DFT results

clean (101)-oriented anatase-type TiO₂ surface, C atom (bonded to O and W; one of 6 alike) of intact adsorbed W(CO)6, adsorbed at an areal density of 0.86/nm² | r²SCAN on r²SCAN+rVV10 geometries | ground-state q_Bader(C) 0.89 e | final-state Bader charge of C, including the core-hole charge 0.35 e | Bader electrons gained by the adsorbate upon core-hole creation (overestimates the charge transfer) 0.08 | range of initial-state C 1s core-level shifts among like atoms (max − min) 0.15 eV
clean TiN(100) surface, C atom (bonded to 3 H and B) of intact adsorbed BMe3, adsorbed at an areal density of 0.86/nm² | r²SCAN on r²SCAN+rVV10 geometries (remark: the hole is probably overscreened in this small cell) | final-state Bader charge of C, including the core-hole charge -1.34 e | Bader electrons gained by the adsorbate upon core-hole creation (overestimates the charge transfer) 0.39
α-cristobalite SiO2(101) with 4.9 single silanols per nm², C atom (in C4H10InO3; bonded to 3 H and C; one of 2 alike) of the adsorbed product of the step O-InEt2* + O3 → O-InEt(OOOEt)* (earlier: InEt3 binds at O-H and loses Et as C2H6), coverage 0.61 per nm² | r²SCAN on r²SCAN+rVV10 geometries (remark: the product may have lower forms) | ground-state q_Bader(C) 0.05 e | final-state Bader charge of C, including the core-hole charge -1.09 e | Bader electrons gained by the adsorbate upon core-hole creation (overestimates the charge transfer) 0.08
clean α-Al₂O₃(0001), C atom (in C2H6ClSi; bonded to 3 H and Si; C-Si 1.88 Å) of reacted SiMe2Cl2 (split into C2H6ClSi (on O) and Cl (on Al)), adsorbed at an areal density of 0.73/nm² | r²SCAN on r²SCAN+rVV10 geometries (remark: other products may be lower) | ground-state q_Bader(C) -0.80 e | final-state Bader charge of C, including the core-hole charge -1.44 e | Bader electrons gained by the adsorbate upon core-hole creation (overestimates the charge transfer) 0.12
bare Ir(111), C atom (bonded to 2 H, N and C; one of 2 alike) of intact adsorbed HNEt2, coverage 0.98 per nm² | r²SCAN on r²SCAN+rVV10 geometries | ground-state q_Bader(C) 0.32 e | final-state Bader charge of C, including the core-hole charge -0.78 e | Bader electrons gained by the adsorbate upon core-hole creation (overestimates the charge transfer) 0.40
iridium oxide (No. 136), C bound to the O vacancy, C coordinated by 3 Ir and 1 O | r²SCAN | Bader charge on C -0.32 e | C Bader volume 9.2 Å^3
clean Mo(110) surface, C atom (bonded to 3 H and N; C-N 1.45 Å) of intact adsorbed Mo(NMe2)4, adsorbed at an areal density of 0.89/nm² | r²SCAN on r²SCAN+rVV10 geometries (remark: partly dissociated, with a bond stretched by over 18%; the hole is probably overscreened in this small cell; a charge-transfer final state, so the main line may lie higher) | final-state Bader charge of C, including the core-hole charge -0.77 e | Bader electrons gained by the adsorbate upon core-hole creation (overestimates the charge transfer) 0.86
Ru(0001) surface with a monolayer of hydrogen adsorbed at fcc hollow sites, C atom (in a molecule with no bond to the surface; bonded to 3 H and C; one of 2 alike) of intact adsorbed Ru(EtCp)2, adsorbed at an areal density of 0.99/nm² | r²SCAN on r²SCAN+rVV10 geometries | ground-state q_Bader(C) 0.01 e | final-state Bader charge of C, including the core-hole charge -1.10 e | Bader electrons gained by the adsorbate upon core-hole creation (overestimates the charge transfer) 0.23
TaN (P-62m), C trapped at a vacancy of Ta, the lowest of the inequivalent Ta sites, C next to 1 N, host N displaced off the lattice sites | r²SCAN | Bader charge on C -0.48 e | C Bader volume 9.1 Å^3
clean Al(111) surface, C atom (bonded to H, 2 C and Hf; one of 5 alike) of intact adsorbed HfCp(NMe2)3, adsorbed at an areal density of 0.91/nm² | r²SCAN on r²SCAN+rVV10 geometries | ground-state q_Bader(C) -0.21 e | range of initial-state C 1s core-level shifts among like atoms (max − min) 0.23 eV
bare Si(100) in the p(2×2) buckled-dimer reconstruction, C atom (bonded to 3 H and C; one of 9 alike) of intact adsorbed Ta(NtBu)(NEt2)3, adsorbed at an areal density of 0.42/nm² | r²SCAN on r²SCAN+rVV10 geometries (remark: at best metastable, as a reacted form is lower) | ground-state q_Bader(C) -0.03 e | final-state Bader charge of C, including the core-hole charge -1.10 e | Bader electrons gained by the adsorbate upon core-hole creation (overestimates the charge transfer) 0.20 | range of initial-state C 1s core-level shifts among like atoms (max − min) 0.31 eV
pentatitanium trisilicide (No. 193), C bound to the Si vacancy, carbon with 6 Ti in its first coordination shell | r²SCAN | Bader charge on C -2.02 e | C Bader volume 14.2 Å^3